crystal & symmetry & method & result \\
\hline
Zn3SeTe2 & Cc & HSE06 & calculated band gap 2.27 eV \\
Al4NPAs2 & P-42m & PBEsol & Debye characteristic temperature from elastic data 476.8 K \\
K4GaBr5 & I4 & r²SCAN & atomic volume 35.3 Å³/atom \\
MoRu & Pm-3m & PBEsol & atomic volume 14.6 Å³/atom \\